crystal  space group  system  method  remark  result
α-quartz SiO2  P3221  C on Si's site next to interstitial Cu, charge +2, C1 symmetry, local vibrational mode: the 2nd highest of 2  HSE06 at r2SCAN's lattice  its lab check passed, but had no case like this  mode frequency (harmonic) 1496 cm-1
dimerized Si(100)-(2×1) slab with one Si–OH and one Si–H bond per dimer (all Si–OH on the same side of the row)  -  loss peak (mostly the O-H stretch of OH bonded to Si) in the infrared difference spectrum (after less before, reacting groups only, field normal to the surface, 20 cm-1 line width) of the step O-H* + HfCl4 → O-HfCl3* + HCl, 1.2 nm² per periodic cell  r2SCAN+rVV10  the product may have lower forms  harmonic normal-mode frequency 3781 cm-1